InRh4Mg5 (space group No. 123), Mg_i^0 defect, 40-atom cell, μi = μi(pure element) / r2SCAN+rVV10 (remark: doubtful: it includes the strain energy of another functional's geometry) / defect formation enthalpy ΔHf: 2.87 eV